Task: estimate the optB88-vdW on rev-vdW-DF2 geometries result for an ordered monolayer of the phosphonic acid C4H11O3P (R-PO(OH)2 → RPO3H* + H*, R = butyl, H* on a surface anion) on (-111) face of bare monoclinic ZrO2 (2.25 molecules/nm², 1 per cell) (remark: this kind of calculation missed its lab check; such changes were mostly too negative; protons moved, so the layer isn't quite the equation's product).
Answer: change in work function on coating (the step in the vacuum level, with no band bending) -1.03 eV

Q: What does PBE0-D3(BJ) on r2SCAN+rVV10 geometries give for the reaction La-O + H2O → La-OH + H-O of one molecule with one La-O bond in vitreous La2Si2O7 (single representative site, r(La–O) = 2.43 Å, 8 O on the attacked La, 1 Si + 2 La on the leaving O, angles to the bond 108°/157°) (remark: barely checked against measurements; a learned potential made the glass; other bonds change too; probably about 0.2 eV too low, to judge by coupled cluster on molecules; the search is unsure in glasses with a metal)?
A: The transition-state energy (relative to the free gas and the empty glass) is 0.15 eV and the activation barrier (from the molecule's lowest state beside the bond) is 0.27 eV.

Task: estimate the rev-vdW-DF2 on r2SCAN+rVV10 geometries result for a lone O atom on a substrate-free monolayer of hexagonal BN with one vacant N site (the relaxed defect's two sides differ, and one is called the upper) (remark: r2SCAN+rVV10 missed the one such barrier measured; partly strain, at r2SCAN+rVV10's lattice constant).
Answer: energy relative to the free atom (at the transition state for passing through) -9.17 eV, energy relative to ½ O2 (at the transition state for passing through) -6.11 eV and energy relative to an adatom on the pristine sheet (at the transition state for passing through) -7.23 eV

Q: What does PBE0-D3(BJ)//ωB97X-D3(BJ) give for the loss of OH from SnCl2(OH) to give SnCl2 in the gas phase (remark: not checked against measurements)?
A: The bond dissociation energy at 0 K is 1.82 eV.